Simulation summary

With EAM (force field), we obtain for cubic Laves phase Co2Zr (under biaxial strain of +1% in the (001) plane) a ΔE vs. the undeformed cell of 1.764 meV atom⁻¹ and a direction-averaged in-plane stress σ_ip (positive for tension) of 2.008 GPa.
With DFT-r2SCAN, we obtain for TaHfScO6 (P-31c, trigonal) (under biaxial strain of -2.25% in the (0001) plane) a ΔE vs. the undeformed cell of 16.43 meV atom⁻¹ and a direction-averaged in-plane stress σ_ip (positive for tension) of -9.608 GPa.
Calculations on Zn2CdMgO4 (R3m, rhombohedral) (under biaxial strain of +3% in the (11-20) plane) with MACE-MPA-0 (machine-learned potential) yield a ΔE vs. the undeformed cell of 13.62 meV atom⁻¹ and a direction-averaged in-plane stress σ_ip (positive for tension) of 5.412 GPa.
Calculations on Ta5Cr2 (R-3m) (-0.75% biaxial strain in the (0001) plane) with PET-OMAD-S (machine-learned potential) yield a ΔE vs. the undeformed cell of 1.350 meV atom⁻¹ and a direction-averaged in-plane stress σ_ip (positive for tension) of -1.800 GPa.
Calculations on RuIr3O8 (Immm, orthorhombic) (+3% strain along the [100] axis, no transverse cell relaxation) with DFT-r2SCAN (remark: doubtful) yield a ΔE vs. the undeformed cell of 18.70 meV atom⁻¹.
Calculations on In4Y2O9 (Cm, monoclinic) (under biaxial strain of +2% in the (001) plane) with DFT-r2SCAN yield a ΔE vs. the undeformed cell of 8.497 meV atom⁻¹ and a direction-averaged in-plane stress σ_ip (positive for tension) of 5.179 GPa.
Calculations on sodium trichloride (NaCl3) (R-3m, rhombohedral) (under uniaxial strain of +0.5% in the [1-100] direction) with PET-OMat-S (machine-learned potential) yield a ΔE vs. the undeformed cell of 0.007 meV atom⁻¹ and a uniaxial stress σ (positive in tension) of 0.021 GPa.
With CHGNet 0.3.0 (machine-learned potential), we obtain for Ni5PtFe2 (Cmmm, orthorhombic) (+1.5% biaxial (001) strain at constant perpendicular cell length) a ΔE vs. the undeformed cell of 4.141 meV atom⁻¹ and a direction-averaged in-plane stress σ_ip (positive for tension) of 3.706 GPa.
With r²SCAN+D4, we obtain for C2H6N10O2 (P-1) (+2% biaxial strain in the (001) plane, other dimensions held) a ΔE vs. the undeformed cell of 1.296 meV atom⁻¹ and a direction-averaged in-plane stress σ_ip (positive for tension) of 1.094 GPa.
Calculations on Al2GaP3 (Cc, monoclinic) (under uniaxial strain of -2% in the [100] direction) with SevenNet-0 (machine-learned potential) yield a ΔE vs. the undeformed cell of 2.182 meV atom⁻¹ and a uniaxial stress σ (positive in tension) of -1.683 GPa.
Calculations on NiRh4Sr2P3 (P-4m2, tetragonal) (+2% biaxial (100) strain at constant perpendicular cell length) with SevenNet-0 (machine-learned potential) yield a ΔE vs. the undeformed cell of 11.01 meV atom⁻¹ and a direction-averaged in-plane stress σ_ip (positive for tension) of 4.891 GPa.
With DFT-r2SCAN, we obtain for Ta2YLaO8 (P2, monoclinic) ([010], [001] shear strain component = +3.6%) a ΔE vs. the undeformed cell of 3.443 meV atom⁻¹ and a shear stress τ of 2.328 GPa.
Calculations on K3TeO3F3 (R3, rhombohedral) (under biaxial strain of +1.5% in the (0001) plane) with DFT-PBEsol yield a ΔE vs. the undeformed cell of 1.269 meV atom⁻¹ and a direction-averaged in-plane stress σ_ip (positive for tension) of 0.944 GPa.
With DFT-r2SCAN, we obtain for ordered Ta0.1Nb0.9 (P4/mmm, tetragonal) (under biaxial strain of +2% in the (001) plane) (remark: doubtful) a ΔE vs. the undeformed cell of 8.235 meV atom⁻¹.
With r²SCAN+D3(BJ), we obtain for GeBi6Te10 (R-3m, rhombohedral) (under biaxial strain of -1.2% in the (0001) plane) a ΔE vs. the undeformed cell of 2.224 meV atom⁻¹ and a direction-averaged in-plane stress σ_ip (positive for tension) of -0.862 GPa.
Calculations on CsCl-type AlIr (under uniaxial strain of -0.75% in the [001] direction) with DFT-r2SCAN yield a ΔE vs. the undeformed cell of 0.834 meV atom⁻¹ and a uniaxial stress σ (positive in tension) of -2.506 GPa.
Calculations on Ti5TaSb2 (P-4m2) (-1% uniaxial strain along [001]) with DFT-PBEsol yield a ΔE vs. the undeformed cell of 1.003 meV atom⁻¹ and a uniaxial stress σ (positive in tension) of -1.942 GPa.
With rVV10, we obtain for BiAs7S12 (Pm) (+1.6% biaxial strain in the (010) plane) a ΔE vs. the undeformed cell of 1.569 meV atom⁻¹ and a direction-averaged in-plane stress σ_ip (positive for tension) of 0.646 GPa.
With DFT-PBEsol, we obtain for 4H-zinc sulfide (under uniaxial strain of +1% in the [0001] direction) a ΔE vs. the undeformed cell of 0.661 meV atom⁻¹ and a uniaxial stress σ (positive in tension) of 1.216 GPa.
With DFT-PBEsol, we obtain for GaIn3TeS3 (Pm, monoclinic) (under biaxial strain of +0.5% in the (001) plane) a ΔE vs. the undeformed cell of 0.185 meV atom⁻¹ and a direction-averaged in-plane stress σ_ip (positive for tension) of 0.312 GPa.
With SevenNet-0 (machine-learned potential), we obtain for ordered Zr0.5Ti0.5Pd (P4/mmm, tetragonal) (under biaxial strain of -1% in the (001) plane) a ΔE vs. the undeformed cell of 0.424 meV atom⁻¹ and a direction-averaged in-plane stress σ_ip (positive for tension) of -0.399 GPa.
Calculations on Hg4MgS2Se3 (R3m, rhombohedral) (under biaxial strain of -0.75% in the (0001) plane) with BEEF-vdW yield a ΔE vs. the undeformed cell of 0.770 meV atom⁻¹ and a direction-averaged in-plane stress σ_ip (positive for tension) of -0.547 GPa.
Calculations on InFe6Sb (P4/mmm, tetragonal) (under biaxial strain of +1.2% in the (001) plane) with DFT-HSE06 (remark: doubtful) yield a ΔE vs. the undeformed cell of 1.548 meV atom⁻¹ and a direction-averaged in-plane stress σ_ip (positive for tension) of 1.243 GPa.
Calculations on L12 Pd3Ti (under biaxial strain of -2.4% in the (111) plane) with MEAM (force field) yield a ΔE vs. the undeformed cell of 17.57 meV atom⁻¹ and a direction-averaged in-plane stress σ_ip (positive for tension) of -8.380 GPa.